Simulation summary

With PBEsol, we obtain for a N_{i}^× center in tetragonal AlNbZn2 [P4/mmm] (32-site supercell, all Δμ = 0 relative to the elemental phases) an energy of formation of 0.6 eV.

Calculations on a neutral H interstitial in BaPdSbO6 [P312] (27-atom cell, from the pure elements) with r2SCAN+rVV10 yield an energy of formation of -2.1 eV.

Calculations on a Se_{W}^× center (site 2 of 3) in monoclinic S5Se3TaW3 [Cm] (24-site supercell, all Δμ = 0 relative to the elemental phases) with r2SCAN+D3(BJ) yield an energy of formation of 4.8 eV.

Calculations on a neutral Ga-on-Hf antisite in Hf3Rh2NiGa3 [P31m] (27-atom cell, from the pure elements) with HSE06 (remark: doubtful: it includes the strain energy of another functional's geometry) yield an energy of formation of 1.6 eV.

With HSE06, we obtain for a Sn_{Ge}^× center (site 1 of 3) in tetragonal Ge5Si6Sn [P-4m2] (24-site supercell, all Δμ = 0 relative to the elemental phases) (remark: doubtful: it includes the strain energy of another functional's geometry) an energy of formation of 0.5 eV.

With r2SCAN, we obtain for a V_{Mo}^× center in trigonal MoS2Se2Ti [P3m1] (24-site supercell, all Δμ = 0 relative to the elemental phases) (remark: doubtful: it includes the strain energy of another functional's geometry) an energy of formation of 5.5 eV.

Calculations on a V_{S}^× center (site 2 of 3) in monoclinic NbS3Te3W2 [Cm] (27-site supercell, all Δμ = 0 relative to the elemental phases) with PET-OMat-S (machine-learned potential) (remark: doubtful: it includes the strain energy of another functional's geometry) yield an energy of formation of 3.2 eV.

With PBEsol, we obtain for a V_{Pt}^× center in tetragonal Pt2Ta5Ti [P-4m2] (32-site supercell, all Δμ = 0 relative to the elemental phases) an energy of formation of 5.5 eV.

With r2SCAN+rVV10, we obtain for a Ge_{V}^× center in cubic CoGeV [F-43m] (24-site supercell, all Δμ = 0 relative to the elemental phases) an energy of formation of 1.8 eV.

With r2SCAN, we obtain for a Cr_{i}^× center in monoclinic Cr5CsSe8 [C2/m] (28-site supercell, all Δμ = 0 relative to the elemental phases) an energy of formation of 0.7 eV.

With r2SCAN+SOC, we obtain for a V_{Mo}^× center (next to 4 Al, 9 Mo and 1 Ti) in rhombohedral Al2Mo5Ti [R-3m] (32-site supercell, all Δμ = 0 relative to the elemental phases) (remark: doubtful: it includes the strain energy of another functional's geometry) an energy of formation of 0.6 eV.

With rVV10, we obtain for a Hf_{Ti}^× center in rhombohedral Hf2Te6Ti [R-3] (36-site supercell, all Δμ = 0 relative to the elemental phases) an energy of formation of -0.4 eV.

With PET-OMat-S (machine-learned potential), we obtain for a V_{S}^× center (site 5 of 5) in monoclinic Cd5S5TeZn [Cm] (36-site supercell, all Δμ = 0 relative to the elemental phases) an energy of formation of 2.5 eV.

With PBEsol, we obtain for a neutral Bi vacancy (site 1 of 2) in Pd3Bi [Pmma] (32-atom cell, Bi-rich) an energy of formation of 2.8 eV.

With r2SCAN, we obtain for a V_{Cu}^× center in trigonal AuCu2Hf3Zn3 [P31m] (27-site supercell, all Δμ = 0 relative to the elemental phases) an energy of formation of 1.9 eV.

Calculations on a K_{i}^× center in tetragonal AgC2K [P4/mmm] (32-site supercell, all Δμ = 0 relative to the elemental phases) with r2SCAN+D3(BJ) yield an energy of formation of -0.3 eV.

Calculations on a neutral Ba vacancy (site 1 of 2) in Ba3Fe2SnO9 [P4/mmm] (30-atom cell, from the pure elements) with HSE06 (remark: doubtful: it includes the strain energy of another functional's geometry) yield an energy of formation of 9.9 eV.

With SevenNet-0 (machine-learned potential), we obtain for a neutral Ti vacancy (site 2 of 2) in Ti2Mn2Ir2AlGe [P-4m2] (32-atom cell, from the pure elements) an energy of formation of 1.7 eV.

With LDA, we obtain for a S_{Ga}^× center (next to 1 Ga, 2 S and 1 Se) in a sheet of Ga2SSe (32-site supercell, all Δμ = 0 relative to the elemental phases) (remark: doubtful: it includes the strain energy of another functional's geometry) an energy of formation of 2.7 eV.

With HSE06, we obtain for a neutral Sc vacancy (site 2 of 5) in Y2Sc5InN8 [R3m] (48-atom cell, from the pure elements) (remark: doubtful: it includes the strain energy of another functional's geometry) an energy of formation of 11.2 eV.

With PET-OMat-S (machine-learned potential), we obtain for a Ca_{Sr}^× center in orthorhombic Ca2IrSr [Cmcm] (24-site supercell, all Δμ = 0 relative to the elemental phases) an energy of formation of -0.1 eV.

Calculations on a V_{Ge}^× center (site 1 of 3) in tetragonal Ge4MgPd3Sr2 [P-4m2] (30-site supercell, all Δμ = 0 relative to the elemental phases) with BEEF-vdW (remark: doubtful: it includes the strain energy of another functional's geometry) yield an energy of formation of 0.6 eV.

With r2SCAN, we obtain for a V_{Ni}^× center (site 2 of 2) in monoclinic Cl2Ni3O10Se4 [C2/m] (38-site supercell, all Δμ = 0 relative to the elemental phases) (remark: not the ground state) an energy of formation of 4.7 eV.

With r2SCAN, we obtain for an Al_{Au}^× center (site 3 of 5) in tetragonal AgAlAu14 [P4/mmm] (32-site supercell, all Δμ = 0 relative to the elemental phases) an energy of formation of -0.7 eV.